Simulation summary

crystal, symmetry, method, remark, result, expt.
layered LCO, No. 166, DFT-LDA, -, frequency of the highest optical mode at Γ with LO–TO splitting 644 cm-1, -
orthorhombic molybdenum(VI) oxide, -, r2SCAN+D3, D3 may have made this false, frequency of the highest optical mode at Γ with LO–TO splitting 1063 cm-1, -
rock-salt lanthanum monosulfide, -, vdW-DF3-opt2, "the same as without the splitting, since it is a metal in vdW-DF3-opt2", frequency of the highest optical mode at Γ with LO–TO splitting 266 cm-1, -
vanadium aluminum carbide MAX phase, -, revTPSS, "the same as without the splitting, since it is a metal in revTPSS", frequency of the highest optical mode at Γ with LO–TO splitting 720 cm-1, -
AlN, F-43m, r2SCAN+rVV10, -, frequency of the highest optical mode at Γ with LO–TO splitting 915 cm-1; wavenumber of the LO mode at the zone centre 915 cm-1, zone-centre LO phonon 902 cm⁻¹ (zincblende)
FeSb2O4, P42/mbc, DFT-LDA, "the same as without the splitting, since it is a metal in LDA", frequency of the highest optical mode at Γ with LO–TO splitting 637 cm-1, -
LiF, Fm-3m, DFT-LDA, -, frequency of the highest optical mode at Γ with LO–TO splitting 668 cm-1; wavenumber of the LO mode at the zone centre 668 cm-1, zone-centre LO phonon 662 cm⁻¹ (cubic)
Mn3O4, I41/amd, GGA-PBE, -, frequency of the highest optical mode at Γ with LO–TO splitting 614 cm-1, -
zinc-blende aluminium phosphide, -, revPBE, -, frequency of the highest optical mode at Γ with LO–TO splitting 479 cm-1; wavenumber of the LO mode at the zone centre 479 cm-1, zone-centre LO phonon 15.03 THz
potassium chloride, -, GGA-PBE, -, frequency of the highest optical mode at Γ with LO–TO splitting 197 cm-1; wavenumber of the LO mode at the zone centre 197 cm-1, "zone-centre LO phonon 203 cm⁻¹ (NaCl structure, 298 K, IR reflectivity analysis)"
rock-salt ytterbium monosulfide, No. 225, r2SCAN+rVV10, "the same as without the splitting, since it is a metal in r²SCAN+rVV10", frequency of the highest optical mode at Γ with LO–TO splitting 236 cm-1, zone-centre LO phonon 272 cm⁻¹ (IR)
rutile-type zinc difluoride, -, RPBE, -, frequency of the highest optical mode at Γ with LO–TO splitting 454 cm-1, -